Calculated properties

Zr3Zn2Al4 (space group C2/m) / r2SCAN meta-GGA / average Bader volume per Zr atom 16.2 Å3 / average Bader volume per Zn atom 21.3 Å3 / average Bader volume per Al atom 16.8 Å3
C10H9ClN2O4 (space group Pc) / r2SCAN+rVV10 / average Bader volume per C atom 10.1 Å3 / average Bader volume per H atom 5.5 Å3 / average Bader volume per O atom 17.1 Å3 / average Bader volume per N atom 14.2 Å3 / average Bader volume per Cl atom 5.5 Å3